La-Ag-In-Ga compound La2Ag4InGa3 (#115), Si dopant on an In site, 1 in 4 | HISS | average DOS within approximately ±0.4 eV of the Fermi level 0.452 states/eV per atom
B2 CoSi, W dopant on a Co site, 1 in 16 | AM05 | average DOS within approximately ±0.4 eV of the Fermi level 0.685 states/eV per atom | spin polarization around the Fermi energy -18.61 % | total spin magnetic moment of the cell 5.645 Bohr magnetons | highest spin magnetic moment among all atomic sites 0.768 Bohr magnetons
Sc4PSe2S (P2/m), neutral Sc vacancy (next to 2 P, 1 S and 3 Se), 32-atom cell | r2SCAN+rVV10 | average DOS within approximately ±0.4 eV of the Fermi level 0.401 states/eV per atom
RhAu2Zn3 (P4/mmm) | r2SCAN+SOC | average DOS within approximately ±0.4 eV of the Fermi level 0.255 states/eV per atom
C15 TaV2 (#227), In dopant on a vanadium site, 1 in 16 | PBEsol | average DOS within approximately ±0.4 eV of the Fermi level 0.961 states/eV per atom
LuLaO2 (lutetium lanthanum oxide) (#166), neutral H interstitial, 28-atom cell | HSE06 | average DOS within approximately ±0.4 eV of the Fermi level 0.170 states/eV per atom
TaNb3Cr8 (P-4m2) | LAK | average DOS within approximately ±0.4 eV of the Fermi level 0.933 states/eV per atom
Y3PtAl3Ge2 (yttrium platinum aluminum germanide) (#189), neutral antisite Ge on the Al sublattice, 27-atom cell | HISS+SOC | average DOS within approximately ±0.4 eV of the Fermi level 0.304 states/eV per atom
Ir-Ga-Al compound Ir4Ga3Al (#123), neutral antisite Ir on the Al sublattice, 32-atom cell | HSE06 | average DOS within approximately ±0.4 eV of the Fermi level 0.290 states/eV per atom
MgRuCoSi (magnesium ruthenium cobalt silicide) (#216), neutral antisite Ru on the Co sublattice, 32-atom cell | PBEsol | average DOS within approximately ±0.4 eV of the Fermi level 0.692 states/eV per atom
CaAlSi (I41md), Ge substituting for Si, 1 in 10 | r2SCAN+SOC | average DOS within approximately ±0.4 eV of the Fermi level 0.334 states/eV per atom
Mg-Ir-Pt-Al compound Mg4IrPtAl2 (#187), Pd dopant on a Pt site, 1 in 4 | PBEsol | average DOS within approximately ±0.4 eV of the Fermi level 0.449 states/eV per atom
Nb2VAu2 (I4/mmm), neutral V-on-Au antisite, 25-atom cell | optPBE-vdW | average DOS within approximately ±0.4 eV of the Fermi level 0.883 states/eV per atom
Ti-Nb compound Ti3Nb13 (#38) | optB86b-vdW | average DOS within approximately ±0.4 eV of the Fermi level 1.536 states/eV per atom
Zr5ZnSb3 (zirconium zinc antimonide) (#193) | HSE06 | average DOS within approximately ±0.4 eV of the Fermi level 0.381 states/eV per atom
Sr3V2O5H2 (#71), N dopant on an O site (site 1 of 3), 10% N | PBEsol (remark: not the ground state) | average DOS within approximately ±0.4 eV of the Fermi level 0.349 states/eV per atom | spin polarization around the Fermi energy 29.97 % | total spin magnetic moment of the cell 5.618 Bohr magnetons | highest spin magnetic moment among all atomic sites 1.121 Bohr magnetons